Compound & Space group & Case & Functional & Remark & Result \\
\hline
hexagonal NiSe & - & under 5 GPa pressure & r2SCAN & - & lowest optical phonon at the zone centre (negative if imaginary) 114.5 cm⁻¹ \\
Li2AuGa & F-43m & - & MS2 & - & calculated band gap 0.00 eV \\
PbSi5C6 & P3m1 & - & PBEsol+D3 & doubtful: it includes the strain energy of another functional's geometry & energy of formation 0.18 eV/atom \\
MgMn2O4 & Fddd & - & MACE-MPA-0 (machine-learned potential) & doubtful & lowest optical phonon at the zone centre (negative if imaginary) 121.8 cm⁻¹ \\